Computed values

α-quartz SiO2 (P3221), C_{O}–B_{Si} pair, charge 0, C1 symmetry, local vibrational mode: the 2nd highest of 3, shared by the defect's C and B / r2SCAN meta-GGA / proportion of the vibrational mode's kinetic energy localised on the boron of the defect: 0.48 / normalized kinetic energy distribution (KED) weight in the mode for a neighboring O atom 1.36 Å away from the defect's B: 0.29 / proportion of the vibrational mode's kinetic energy localised on the carbon of the defect: 0.12 / normalized kinetic energy distribution (KED) weight in the mode for a neighboring O atom 1.40 Å away from the defect's C: 0.04 / vibration angle of the defect's B atom with respect to the c-axis: 27 °